Formula	Space group	Case	Functional	Remark	Result
Hf3CN2	P-3m1	-	PBEsol	-	room-temperature resistivity 12.1 micro-ohm cm
In2P2Sr	R-3m	same cell size and shape as CaIn2P2	r²SCAN	without LO-TO splitting	maximum zone-center phonon frequency (no LO-TO splitting) 295 cm-1